Computed values

1. α-cristobalite SiO2(101) surface with 4.9 OCH3 groups per nm², etch step (*O)3Si(OCH3) + HCl(g) → (*O)2SiCl(OCH3) + *OH (HCl breaking the Si-O back bond), 1.63 nm² cell: HSE06-D3(BJ)//r²SCAN+rVV10 (remark: r2SCAN+rVV10 missed its lab check on barriers) activation barrier (from the adsorbed state) 1.60 eV, transition-state energy (relative to the separated reactants) 1.22 eV, reverse barrier 0.10 eV, overall barrier (largest rise from any state to a later one) 1.60 eV